First-principles data

* amorphous Ga2O3, O atom (bonded to 3 Ga; 2.72 Å from the defect) at interstitial H (charge -1; as H on metal; nearest metals Ga at 1.5 Å, Ga at 2.2 Å, Ga at 2.7 Å, Ga at 2.8 Å and Ga at 2.9 Å): r2SCAN (remark: such values missed their lab check; a learned potential made the glass; usually not the lowest form at this charge) ¹⁷O QCC (C_Q) 6.39 MHz, EFG asymmetry parameter η 0.25
* phosphorus substituted on an Mo site at the coincidence interface of tetragonal MoSi$_{2}$(110) with titanium(0001), areal solute density 1/0.71 nm⁻², commensurate 4:9 surface cells, θ = 0.1°, ε(Ti) = 2.8%, 2.5%: r2SCAN (remark: not checked against measurements; an idealized interface, with no sites tried inside the Ti) minimum segregation energy over all sites, relative to a substitutional site in bulk MoSi$_{2}$ (negative if bound) -5.23 eV
* HfO$_{2}$ (Pca2$_{1}$), (La$_{\mathrm{Hf}}$ + C$_{\mathrm{O}}$) complex, lowest-energy configuration for each charge state: DD-r2SCAN (remark: not checked against measurements) E(0/-) - E$_{VBM}$ 3.74 eV, pressure coefficient of the (0/-1) charge transition level with respect to the valence band edge -1 meV/GPa, d[E$_{C}$ − ε(0/-1)]/dP 12 meV/GPa
* gas-phase oxidative addition Ru(Me-amd)2(CO) + CH3CH2I → Ru(Me-amd)2(C2H5)I(CO), Me-amd: N,N'-dimethylacetamidinate: PW6B95-D3(BJ)//ωB97X-D3(BJ) (remark: the same calculation in ωB97M-V missed its lab check on transition metals' reaction enthalpies; the path may end in a higher isomer of the product) Δ$_{r}$H(298 K) -50.7 kJ mol⁻¹
* zinc-blende ZnS (F-43m), Mo on Zn's site: DD-RSH-CAM zero-phonon transition energy for hole capture by the q = 0 defect 2.35 eV, E$_{rel}$ (h⁺ capture at q = 0) 0.40 eV, mean phonon energy ħω for hole capture at q = 0 37 meV, Huang–Rhys factor (lower bound) for hole capture in the 0 charge state 10.9, classical barrier ΔE$_{b}$ for non-radiative hole capture in the 0 charge state 2.36 eV, luminescence peak if a centre of charge 0 captures a hole radiatively 1.95 eV
* adsorbate-free Cu(100) surface, ordered monolayer of the thiol C11H25NS (R-SH → RS* + ½ H2, R = 11-aminoundecyl), grafting density 5.26 molecules/nm², 2 per simulation cell: rev-vdW-DF2 (remark: this kind of calculation missed its lab check; without the metal adatoms that real thiolates bind) molecular layer thickness, taken as the vertical distance from the uncoated surface's top atom to the layer's top atom, H not counted 15.0 Å
* wet chemical oxidation of the Al-P bond in AlP (cluster model AlCl2(H2O)-PH2) by aqueous Br2, 3 extra explicit H2O, [etchant] = 1 M, multistep oxidation pathway: PBE0-D3(BJ)/SMD//B3LYP-D4 (remark: this method missed its lab check; no saddle was found, so a constrained structure stands in for it; includes the metal's uptake of water; the metal may hold too few waters) ΔG(TS1) relative to the separated reactants, P-Br bond forming and Br-Br bond breaking, 25 °C -5.9 kJ mol⁻¹
* HfZrO4 (Pc), F on O's site next to Ta on Hf's site, polar orthorhombic phase, Hf and Zr in alternate (001) planes, charge -1, spin 1/2, on the O site with 2 Hf and 2 Zr at a mean 2.19 Å, about C1 symmetry, nucleus: Hf with 7 O at 2.09 to 2.29 Å, 3.32 Å from the atom with the most spin: r2SCAN on HSE06 geometries (remark: hardly checked against measurements for such a metal; this charge is never the stable one; the isotropic part lacks core polarization) ¹⁷⁷Hf isotropic hyperfine parameter a$_{iso}$ -9.03 MHz, axial part (A∥ − A$_{iso}$)/2 of the ¹⁷⁷Hf hyperfine tensor 1.52 MHz
* Zr4Al3 (P6/mmm), randomly placed Zr vacancies, 6.2 per 100 lattice sites, or 11% of the Zr sites, begun with parallel moments: PBEsol (remark: many defects may have changed form on relaxing; relaxed without spin) minimum Al–Al nearest-neighbor distance 2.59 Å, minimum Al–Zr nearest-neighbor distance 2.75 Å, minimum Zr–Zr nearest-neighbor distance 2.49 Å
* O diffusion along the Σ7 (321)[-111] symmetric tilt grain boundary in bcc Mo: PBEsol (remark: the same calculation in r2SCAN missed its lab check; the path in the bulk is nearly flat, and its top is unsure) change in diffusion activation energy from bulk to boundary (direction of lowest activation energy) 0.41 eV, activation energy in the easiest direction minus the bulk value, plus the segregation energy -1.95 eV
* a-In–Ga–Zn–O with cation ratio In:Ga:Zn = 10:1:1, O atom (bonded to 4 In; 3.37 Å from the defect) at an O vacancy (charge 0; the missing O was bonded to 4 In; nearest metals In at 1.4 Å, In at 2.1 Å, In at 2.2 Å, In at 2.5 Å and In at 3.8 Å): r2SCAN (remark: such values missed their lab check; a learned potential made the glass; it may ionize in a larger cell) ¹⁷O QCC (C_Q) 2.18 MHz, EFG asymmetry parameter η 0.82
* gas-phase proton-transfer reaction InH$_{2}$Cl + H$_{2}$ → InH$_{3}$ + HCl: transition-state theory with Eckart tunneling on PW6B95-D3(BJ)//ωB97X-D3(BJ) (remark: the same calculation in ωB97M-V missed its lab check on rates) log10 k at 100 °C (high-pressure limit, k in cm³ molecule⁻¹ s⁻¹) -28.8, log10 k at 200 °C (high-pressure limit, k in cm³ molecule⁻¹ s⁻¹) -25.2, log10 k at 300 °C (high-pressure limit, k in cm³ molecule⁻¹ s⁻¹) -22.8, log10 k at 400 °C (high-pressure limit, k in cm³ molecule⁻¹ s⁻¹) -21.1
* a-In-Ga-Zn-O (In:Ga:Zn = 3:2:1) containing an O_i defect, at a site where it rests at charge 0 as a peroxide ion, with O bonded to In at 2.11 Å, In at 2.34 Å, In at 2.56 Å, and O bonded to In at 2.17 Å, In at 2.26 Å, In at 2.31 Å, Fermi level at the conduction band minimum, against ½O2: HSE06 (relaxed in HSE06) (remark: a learned potential made the glass; not checked against measurements, and a related check on crystals missed; one site in one model; includes a lasting rearrangement of the glass) energy required to form the defect in charge state -1 0.35 eV
* the intermediate in the aqueous cleavage of the Si-O bond of Si(OH)3-OGe(OH)3 (a cluster model of SiGe's oxide) by H2PO4⁻, 3 further explicit waters, etchant at 1 mol/L, associative path; at this point: adduct: ωB97M-V/SMD//B3LYP-D4 Wiberg index of the scissile Si–O bond to the leaving group 0.67, intrinsic atomic orbital partial charge on the central silicon atom 1.87 e, leaving-oxygen IAO charge -0.98 e
* single Sn atom on freestanding 1H-MoS$_{2}$ monolayer with two adjacent S column vacancies (four S atoms missing), at the relaxed adatom position: r2SCAN+rVV10 nearest-neighbor Sn–S distance 2.84 Å
* oxygen-vacancy–nitrogen complex near the interface of an amorphous Al$_{2}$O$_{3}$ film on amorphous InGaZnO$_{4}$, 2.4 Å into the a-InGaZnO$_{4}$ from interface 1: HSE06 (remark: one site in one model; the glass itself may hold the carrier; includes a wider rearrangement of the stack; this method missed its lab check) +5/-1 CTL referenced to the VBM of amorphous InGaZnO$_{4}$ 2.17 eV
* SiO2 (P41212), α-cristobalite structure, in shear on (010) along [100], other stresses relaxed: r2SCAN (remark: past the first instability in r2SCAN) length of the most stretched Si–O bond at 56% shear strain 1.655 Å
* CuAl$_{2}$ (I4/mcm), pair of oxygen and sulfur interstitials, θ phase, 96-atom host supercell, pair separation 2.84 Å, 2 common host neighbors, O coordinated by 4 Al and S by 4 Al: r2SCAN (remark: leaves out electrons at density maxima between the atoms) Bader charge on O -1.80 e, Bader charge on S -1.78 e
* Pd atom adsorbed on the surface of a freestanding 1T-ZrS$_{2}$ monolayer: r2SCAN+rVV10 thermodynamically stable charge state with the Fermi level at mid-gap 0.00 e
* CH4 adsorbed on Al/Co-terminated CoAl(110) precovered with 4.4 AlCl per nm², 0.91 nm² cell: optB88-vdW//rev-vdW-DF2 (remark: the same calculation in rev-vdW-DF2 missed its lab check on clean surfaces; the program warned about an electronic state) binding energy to the surface (negative if bound) -0.28 eV, adsorption energy relative to that on the clean surface (positive = destabilized) -0.13 eV
* (V_O + H) near the interface of amorphous SiO$_{2}$ with overlying monoclinic HfO$_{2}$(001), 2.0 Å into the a-SiO$_{2}$ from interface 1: r2SCAN (remark: one site in one model; the passivant doesn't stay bonded at the defect; includes a wider rearrangement of the stack; not checked against measurements) binding energy of H relative to a free H atom (positive if bound), charge state +2 before and after binding 0.49 eV, binding energy (positive if bound) relative to a free H atom (Fermi level at the VBM of monoclinic HfO2) 4.67 eV
* the reaction CC(O)O* → CO2* + C* on Ru(10-15) precovered with 14.8 O per nm², 1.35 nm² cell: rev-vdW-DF2 (remark: not checked against measurements; the layer rearranges into a higher form than its reference, and a lower one may exist; the surface itself rearranges; the search may have missed a lower arrangement of the layer) reaction energy relative to isolated adsorbed species, without coadsorbate interactions -1.50 eV
* Ta$_{3}$B$_{4}$ (Immm): TASK (remark: not checked against measurements) ballistic conductance per unit area across the (001) plane 0.605 ×10¹⁵ S/m², ballistic conductance per unit area across the (100) plane 0.798 ×10¹⁵ S/m², ballistic conductance per unit area across the (010) plane 0.705 ×10¹⁵ S/m², ballistic conductance per unit area across the (110) plane 0.716 ×10¹⁵ S/m², ballistic conductance per unit area across the (101) plane 0.790 ×10¹⁵ S/m², ballistic conductance per unit area across the (011) plane 0.700 ×10¹⁵ S/m²
* h-BN-like bulk AlN (layers kept flat) with 25 cat.% Y overall and alternating Y-containing and Y-free basal planes, σ = 0, Al$_{36}$Y$_{12}$N$_{48}$ supercell: HSE06 on r2SCAN+rVV10 geometries (remark: not checked against measurements) relative energy with respect to the wurtzite phase 190.3 meV per formula unit
* amorphous In-Ga-Zn oxide (In:Ga:Zn = 5:1:3), In atom (bonded to 5 O at 2.05 to 2.25 Å), defect-free, quenched sample 5: HSE06 on r2SCAN geometries (remark: such values missed their lab check, which had only other elements; a learned potential made the glass) C_Q (e²qQ/h) of ¹¹⁵In 261 MHz
* antipolar Pbca phase of Hf$_{0.5}$Zr$_{0.5}$O$_{2}$ with La and P substituted on 6.25% and 6.25% of the cation sites, respectively, zero stress, one Hf$_{14}$Zr$_{14}$La$_{2}$P$_{2}$O$_{64}$ special quasirandom structure (SQS): HSE06 on r2SCAN+rVV10 geometries (remark: not checked against measurements; the polar phase is strongly distorted; a more distorted form of the stress-free polar phase is lower) total energy relative to the ferroelectric orthorhombic phase (Pca21) -15.3 meV per formula unit
* a-Ga-Zn-O (cation ratio Ga:Zn = 2:1), O atom (bonded to 3 Ga; 3.80 Å from the defect) at interstitial H (charge -1; as a hydroxyl; nearest metals Zn at 2.3 Å, Ga at 2.4 Å, Zn at 2.9 Å, Ga at 2.9 Å and Ga at 3.1 Å): r2SCAN (remark: such values missed their lab check; a learned potential made the glass; metals trap two of the electrons; includes a lasting rearrangement of the glass) ¹⁷O QCC (C_Q) 5.94 MHz, EFG asymmetry parameter η 0.36
* the gas-phase dissociative electron attachment e⁻ + TeMePh → TeMe + Ph⁻: CCSD(T)//ωB97X-D3(BJ) (remark: not checked against measurements) thermochemical threshold at 0 K 1.58 eV
* dissociation of SiFI3* into SiI3* and F* on Si-terminated hexagonal MoSi2(10-11): rev-vdW-DF2 (remark: not checked against measurements; the surface itself rearranges; an adsorbate has partly split) reaction energy relative to isolated adsorbed species, without coadsorbate interactions -0.98 eV
* a-In–Ga–Zn–O with cation ratio In:Ga:Zn = 1:1:4, O atom (bonded to 3 Zn; 3.32 Å from the defect) at interstitial H (charge +1; as a hydroxyl; nearest metals Zn at 2.3 Å, Ga at 2.6 Å, Ga at 2.7 Å, In at 2.9 Å and Zn at 2.9 Å): HSE06 on r2SCAN geometries (remark: such values missed their lab check; a learned potential made the glass) ¹⁷O QCC (C_Q) 3.56 MHz
* 4H-SiC(0001):OH, with a 1:1 ratio of OH to top-layer Si atoms, ordered monolayer of the silanetriol C6H3F5O3Si (O-H* + R-Si(OH)3 → O-Si(OH)2R* + H2O, R = pentafluorophenyl), grafting density 3.49 molecules/nm², 2 per simulation cell: rev-vdW-DF2 (remark: this kind of calculation missed its lab check; on the hexagonally stacked one of this polytype's two terraces; such changes were mostly too negative; the silanes aren't cross-linked; the uncoated slab has two close forms, which differ in work function) ΔΦ (vacuum level shift, no band bending) 1.27 eV
* substitutional Mo at the Ni site 4.3 Å below the Al-terminated NiAl(100) surface: RPBE on rescaled rev-vdW-DF2 geometries (remark: the same calculation in rev-vdW-DF2 missed its lab check on pure metals; the clean slab may be magnetic) reaction energy for substituting Mo for Ni, consuming solid Mo and forming ferromagnetic solid Ni 1.78 eV